Computed values

Compound & Case & Theory & Remark & Percolation barrier for permeation through the glass, measured from the free gas [eV] & Diffusion barrier (highest point on the lowest-barrier path through the glass, relative to the lowest-energy site) [eV] \\
\hline
amorphous SiO2 & one NH3 molecule, at one cell's bottleneck, in a ring of 9 Si and 9 O atoms, centred 1.99 Å from the nearest atom of the undisturbed glass, closest contact H to O 2.14 Å & PBE0-D3(BJ) on r2SCAN+rVV10 geometries & not checked against measurements; a learned potential made the glass; a lower path may be missing & 0.18 & 0.81 \\